Computed values

MgO, Ga-Li pair (Ga_Mg–Li_Mg), charge -1, spin 1/2, about C2v symmetry, nucleus: Mg with 6 O at 2.05 to 2.11 Å, 4.23 Å from the atom with the most spin, mean of 2 alike | DFT-HSE06 (remark: this charge is never the stable one; the isotropic part lacks core polarization) | isotropic hyperfine constant a(²⁵Mg) -6.91 MHz | axial component b of the ²⁵Mg hyperfine tensor (A∥ = A_iso + 2b) -0.32 MHz
alpha-Al₂O₃ (space group R3̄c), Mg-Zr pair (Mg_Al–Zr_Al), charge -1, spin 1/2, about C1 symmetry, nucleus: Mg with 6 O at 1.92 to 2.13 Å, part of the defect, 2.83 Å from the atom with the most spin | DFT-HSE06 (remark: the isotropic part lacks core polarization) | isotropic hyperfine constant a(²⁵Mg) 0.18 MHz | axial component b of the ²⁵Mg hyperfine tensor (A∥ = A_iso + 2b) -0.21 MHz